Formula & Symmetry & Method & Calculated least direct gap [eV] & Density [g/cm³] & Energy above competing phases [meV/atom] \\
\hline
Hg2InF5 & C2/m & HSE & 4.13 & 6.94 & 13 \\